Computed values

With DFT-LDA, we obtain for GaAl₃Sr₄Si₄H₄ (P3m1, #156) (remark: doubtful: it includes the strain energy of another functional's geometry) an enthalpy of mixing ΔH_mix from the P3m1 end members SrAlSiH and SrGaSiH of 1.363 meV per atom.